Calculated properties

| compound | symmetry | theory | formation energy per atom [eV per atom] |
|---|---|---|---|
| La3N | P6_3/mcm, no. 193 | r²SCAN+rVV10 | -0.73 |
| InAu3La2 | Fmmm, no. 69 | r²SCAN | -0.83 |
| Sc6SnSe3 | P21/m | r²SCAN | -1.21 |
| ZnLi4SeO6 | C2, no. 5 | r²SCAN | -1.69 |
| Ga4Rh2NiCa | R-3m, no. 166 | r²SCAN | -0.58 |
| IrNi7Fe4 | P-1, no. 2 | r²SCAN | -0.06 |
| titanium (Ti) | P6_3/mmc, no. 194 | r²SCAN | 0.06 |
| HgCa2F6 | Immm, no. 71 | r²SCAN | -3.37 |
| AlGa2AgCa | I-4m2, no. 119 | r²SCAN | -0.40 |
| PuCe2Na3Te6 | C2/m, no. 12 | r²SCAN+rVV10 | -1.49 |
| SmNaCl4 | P-1, no. 2 | r²SCAN+rVV10 | -2.52 |
| MgAgF4 | P2_1/c, no. 14 | r²SCAN | -2.54 |
| RuBa2N3 | Cmce, no. 64 | r²SCAN | -0.53 |
| C13H10CrO5 | P-1 | r²SCAN+rVV10 | -0.33 |
| Na3MgCo2O6 | C2 | r²SCAN+U | -1.74 |
| BaNi2P4 | I4/mmm | r²SCAN | -0.76 |
| AuRb6Br5 | C2/m, no. 12 | r²SCAN+rVV10 | -1.67 |
| Ba2PaAmO6 | R-3m | r²SCAN | -3.39 |
| PbRb4P2S8 | Ibam, no. 72 | r²SCAN+rVV10 | -1.04 |
| C30H38N6O2 | P-1, no. 2 | r²SCAN+rVV10 | -0.08 |
| ScLaCa2S4 | P2/m, no. 10 | r²SCAN | -2.27 |
| TiGaI4 | C2/m, no. 12 | r²SCAN+U+rVV10 | -0.71 |
| RuLaCa2 | Pnma, no. 62 | r²SCAN | -0.16 |
| HgLu3N | Pm-3m, no. 221 | r²SCAN | -1.10 |
| La2CuAu3Al4 | P-4m2 | r²SCAN | -0.74 |
| B3N3H3F3 | R-3c, no. 167 | r²SCAN+rVV10 | -1.62 |
| IrZr6Se2 | P-62m, no. 189 | r²SCAN | -0.91 |
| Zn5RhHf6 | Immm, no. 71 | r²SCAN | -0.31 |
| MnKH2BP2O9 | P2_1/c, no. 14 | r²SCAN+U | -2.29 |
| YScNi4 | F-43m | r²SCAN | -0.42 |
| In12AgLa4 | Im-3m, no. 229 | r²SCAN | -0.56 |
| Sc6Mn2Ag | Immm | r²SCAN | -0.04 |